First-principles data

Task: estimate the r2SCAN result for AgN4Pa3S2 in R3m.
Answer: ion-clamped dielectric constant (r²SCAN) 9.15

Task: estimate the r2SCAN result for AlMnSi in I4mm.
Answer: ion-clamped dielectric constant (r²SCAN) 19.04

Task: estimate the r2SCAN result for anatase (O2Ti).
Answer: ion-clamped dielectric constant (r²SCAN) 6.01
In the lab, O2Ti (I41/amd) shows an electronic permittivity of 6.25 (anatase, single crystal, from square of refractive index).

Q: What does r2SCAN give for GeInNaSe4 in I-4?
A: The ion-clamped dielectric constant (r²SCAN) is 5.88.

Q: What does r2SCAN give for In4MgP4Te in R3m?
A: The ion-clamped dielectric constant (r²SCAN) is 8.88.

Q: What does r2SCAN give for O3W in P21/c?
A: The ion-clamped dielectric constant (r²SCAN) is 5.35.
Experiment gives O3W (phase not stated) an electronic permittivity of 5 (298 K, evaporated film).

Q: What does r2SCAN give for BeMg4O25Si10 in Ccc2?
A: The ion-clamped dielectric constant (r²SCAN) is 2.26.

Q: What does r2SCAN give for BaPbV2O7 in P21/c?
A: The ion-clamped dielectric constant (r²SCAN) is 4.18.

Q: What does r2SCAN give for Rb2SnTe4 in P21/c?
A: The ion-clamped dielectric constant (r²SCAN) is 6.28.

Q: What does r2SCAN give for Mg2SeS in P-4m2?
A: The ion-clamped dielectric constant (r²SCAN) is 4.01.

Q: What does r2SCAN give for Ba7Cd2Hf4O21Zn4 in Cm?
A: The ion-clamped dielectric constant (r²SCAN) is 4.01.

Task: estimate the r2SCAN result for AuGe2Hf4Ir9Sb8Zr6 in Cm.
Answer: ion-clamped dielectric constant (r²SCAN) 14.98

Q: What does r2SCAN give for AsHgLiS4 in I-4?
A: The ion-clamped dielectric constant (r²SCAN) is 6.14.

Q: What does r2SCAN give for MgO2Sr in Pnma?
A: The ion-clamped dielectric constant (r²SCAN) is 3.32.

Q: What does r2SCAN give for Cs8O19Ta6 in I4/m?
A: The ion-clamped dielectric constant (r²SCAN) is 2.99.

Task: estimate the r2SCAN result for Ba4InO12Sb3 in I41/amd.
Answer: ion-clamped dielectric constant (r²SCAN) 5.52